Task: estimate the GGA-PBE result for ordered In0.25Ga0.75N (Cm) (+1.5% (100) biaxial strain).
Answer: elastic strain energy 5.888 meV per atom and average of the two in-plane principal stresses (tension taken as positive) 4.708 GPa

Task: estimate the PET-MAD-S 1.6 (machine-learned potential) result for Nb3Zr3C2N4 (P4mm) (+3% (001) biaxial strain).
Answer: elastic strain energy 33.18 meV per atom and average of the two in-plane principal stresses (tension taken as positive) 14.69 GPa

Q: What does SevenNet-l3i5+D3(BJ) (machine-learned potential) give for K2BaSnO4 (C2/m) (+2.4% biaxial strain in the (100) plane)?
A: The elastic strain energy is 9.003 meV per atom and the average of the two in-plane principal stresses (tension taken as positive) is 3.353 GPa.

Task: estimate the PET-MAD-S 1.6 (machine-learned potential) result for W2MoSi6 (C2/m) (+0.75% biaxial strain in the (001) plane).
Answer: elastic strain energy 2.261 meV per atom and average of the two in-plane principal stresses (tension taken as positive) 3.481 GPa

Q: What does GGA-PBEsol give for a freestanding sheet of AsGaSe2Te (biaxial in-plane strain ε = +1.5%)?
A: The elastic strain energy is 3.096 meV per atom and the average in-plane stress σ2D (+ tensile, − compressive) is 1.362 N/m.

Task: estimate the GGA-PBEsol result for Ga3Al2Sb3Bi2 (R3m) (-1% (0001) biaxial strain).
Answer: elastic strain energy 2.122 meV per atom and average of the two in-plane principal stresses (tension taken as positive) -1.094 GPa

Q: What does PET-OMat-S (machine-learned potential) give for WTa2ZrC4 (Cmmm) (+3% (010) biaxial strain)?
A: The elastic strain energy is 41.02 meV per atom and the average of the two in-plane principal stresses (tension taken as positive) is 17.92 GPa.

Q: What does SevenNet-l3i5 (machine-learned potential) give for AlNiLi2O4 (C2/m) (-1.5% (001) biaxial strain)?
A: The elastic strain energy is 2.705 meV per atom and the average of the two in-plane principal stresses (tension taken as positive) is -3.461 GPa.

Q: What does GGA-PBE give for In2SbAs (P-4m2) (+1% biaxial strain in the (001) plane)?
A: The elastic strain energy is 1.074 meV per atom and the average of the two in-plane principal stresses (tension taken as positive) is 0.513 GPa.

Task: estimate the DFT-LDA result for ZrO2 (Pca21) (+2.4% uniaxial strain along [100], other dimensions held).
Answer: elastic strain energy 7.076 meV per atom and tension-positive uniaxial stress 8.766 GPa

Task: estimate the r2SCAN meta-GGA result for SnCdO3 (C2/m) (-1% (001) biaxial strain).
Answer: elastic strain energy 1.572 meV per atom and average of the two in-plane principal stresses (tension taken as positive) -1.580 GPa

Task: estimate the r2SCAN+D3(BJ) result for ordered GaSe0.625S0.375 (Cm) (-2.4% (100) biaxial strain).
Answer: elastic strain energy 12.31 meV per atom and average of the two in-plane principal stresses (tension taken as positive) -3.553 GPa

Task: estimate the GFN1-xTB (tight binding) result for NiCo3Si4 (R3) (+2.4% uniaxial deformation along [0001]).
Answer: elastic strain energy 2.301 meV per atom and tension-positive uniaxial stress 2.562 GPa

Task: estimate the PET-MAD-S 1.6 (machine-learned potential) result for TaZrC2 (P4/mmm) (-0.8% (001) biaxial strain).
Answer: elastic strain energy 2.986 meV per atom and average of the two in-plane principal stresses (tension taken as positive) -5.069 GPa

Task: estimate the GGA-PBE result for La2NCl3 (Ibam) (+1% (001) biaxial strain).
Answer: elastic strain energy 1.350 meV per atom and average of the two in-plane principal stresses (tension taken as positive) 0.839 GPa

Task: estimate the PET-OMAD-S (machine-learned potential) result for ordered In0.5Ga0.5N (P3m1) (-1.5% (11-20) biaxial strain).
Answer: elastic strain energy 5.212 meV per atom and average of the two in-plane principal stresses (tension taken as positive) -4.091 GPa